Compound & Case & Theory & Remark & Apparent activation energy relative to the gas-phase reactant [eV] \\
\hline
Al(CH₃)I₂(ads) → Al(CH₃)I(ads) + I(ads) on the Mo(110) surface & - & optB88-vdW//rev-vdW-DF2 & the same calculation in rev-vdW-DF2 missed its lab check; the path may not begin at the reactant's pose & -0.94 \\
the reaction H2O* → OH* + H* on Ru(10-15) precovered with 1.8 acac per nm² & 1.69 nm² cell, acac: acetylacetonate & optB88-vdW//rev-vdW-DF2 & the same calculation in rev-vdW-DF2 missed its lab check on clean surfaces' barriers; the barrier may be far too high, as the path may not begin at the reactant's lowest pose; any barrier to entering the layer is left out & -0.09 \\